First-principles data

| compound | system | functional | remark | result |
|---|---|---|---|---|
| conversion of adsorbed CH3CH2I to adsorbed C2H5 plus adsorbed iodine on Ru(0001) covered beforehand by 1.3 COD per nm² | 1.59 nm² cell, cod: 1,5-cyclooctadiene | rev-vdW-DF2 | this method missed its lab check on clean surfaces' barriers; any barrier to entering the layer is left out; further bonds break past the saddle | transition-state energy referenced to the vapor-phase reactant -1.15 eV |
| SiH3Cl* → SiH2Cl* + H* on a RuSi(110) slab (CsCl type, Ru/Si-terminated) with a preadsorbed Si coverage of 14.4 nm⁻² | slab cell with a surface area of 0.97 nm² | RPBE//rev-vdW-DF2 | - | transition-state energy referenced to the vapor-phase reactant 1.07 eV |
| the reaction H2* → 2 H* on Si-terminated CoSi2(111) precovered with 9.9 Cl per nm² | 1.12 nm² cell | rev-vdW-DF2 | this method missed its lab check on clean surfaces' barriers; the layer has a lower arrangement that the search missed; the barrier may be too high, as the path starts above the reactants' lowest state; the surface itself rearranges; counts from the reactant's rearranged layer; the top may be too high, as its layer is in a higher form than the reactant's; may include a further rebuilding of the surface; DFT didn't follow the whole path | transition-state energy referenced to the vapor-phase reactant 1.48 eV |
| Ni(CO)4* → Ni(CO)3* + CO* on C2H5-precovered (4.3 nm⁻²) Al/Ni-terminated NiAl(110) | slab cell with a surface area of 0.94 nm² | rev-vdW-DF2 | this method missed its lab check on clean surfaces' barriers; the layer rearranges into a higher form than its reference, and a lower one may exist; any barrier to entering the layer is left out | transition-state energy referenced to the vapor-phase reactant -0.98 eV |
| CH3OH(a) → CH3(a) + OH(a) on chlorine-precovered molybdenum (321) at 7.2 Cl nm⁻² | slab cell with a surface area of 1.11 nm² | r2SCAN+rVV10//rev-vdW-DF2 | the same calculation in rev-vdW-DF2 missed its lab check on clean surfaces' barriers; any barrier to entering the layer is left out | transition-state energy referenced to the vapor-phase reactant -0.20 eV |
| Al(C2H5)3* → Al(C2H5)2* + C2H5* on I-precovered (5.2 nm⁻²) Al/Sc-terminated Al3Sc(111) | slab cell with a surface area of 1.16 nm² | rev-vdW-DF2 | this method missed its lab check on clean surfaces' barriers; the saddle has no imaginary mode on a rigid slab; any barrier to entering the layer is left out | transition-state energy referenced to the vapor-phase reactant -0.28 eV |
| IrCl(CO)3(a) → IrCl(CO)2(a) + CO(a) on zinc-precovered iridium (111) at 15.5 Zn nm⁻² | slab cell with a surface area of 1.03 nm² | optB88-vdW//rev-vdW-DF2 | the same calculation in rev-vdW-DF2 missed its lab check on clean surfaces' barriers; the barrier may be too high, as the path starts above the reactants' lowest state; the path may rise further; only an estimate, as no saddle converged; further bonds break past the saddle | transition-state energy referenced to the vapor-phase reactant -0.13 eV |
| elementary step Si2Cl6* → SiCl2SiCl3* + Cl* on Mo3Si(110) (Si termination) with CO pre-adsorbed at 3.0 per nm² | slab cell with a surface area of 1.35 nm² | rev-vdW-DF2 | this method missed its lab check on clean surfaces' barriers; any barrier to entering the layer is left out; DFT didn't follow the whole path | transition-state energy referenced to the vapor-phase reactant -0.61 eV |
| surface reaction CO(ad) → C(ad) + O(ad) on Rh(211) with coadsorbed carbon at 5.6 atoms/nm² | slab cell with a surface area of 1.07 nm² | RPBE//rev-vdW-DF2 | the layer has a lower arrangement that the search missed; the layer rearranges into a lower form than its reference | transition-state energy referenced to the vapor-phase reactant 1.25 eV; change in transition-state energy from the clean surface, with both energies relative to the gas 0.94 eV |
| reaction AlH(CH3)2* → AlH(CH3)* + CH3* on the Al/Ir termination of IrAl(110) precovered by CH3 at 7.8 per nm² | slab cell with a surface area of 1.02 nm² | r2SCAN+rVV10//rev-vdW-DF2 | the same calculation in rev-vdW-DF2 missed its lab check on clean surfaces' barriers; the saddle has no imaginary mode on a rigid slab; the surface itself rearranges; the layer rearranges into a higher form than its reference, and a lower one may exist; any barrier to entering the layer is left out | transition-state energy referenced to the vapor-phase reactant 1.05 eV |
| reaction Al(CH3)2Cl* → Al(CH3)Cl* + CH3* on Al-terminated RuAl(100) precovered with 2.5 acac per nm² | 1.61 nm² cell, acac: acetylacetonate | rev-vdW-DF2 | this method missed its lab check on clean surfaces' barriers; the saddle has no imaginary mode on a rigid slab; any barrier to entering the layer is left out | transition-state energy referenced to the vapor-phase reactant -0.80 eV |
| elementary step Cu(dmap)2* → Cu(CH3N(CH3)CH2C(CH3)O)(dmap)* + H* over Al-terminated θ-phase CuAl2(001) carrying 2.7 CH3CH(CH2)CH3 nm⁻² | 1.83 nm² cell, dmap: 1-dimethylamino-2-propoxide | optB88-vdW//rev-vdW-DF2 | the same calculation in rev-vdW-DF2 missed its lab check on clean surfaces' barriers; the surface itself rearranges; the search may have missed a lower arrangement of the layer; any barrier to entering the layer is left out | transition-state energy referenced to the vapor-phase reactant -3.23 eV |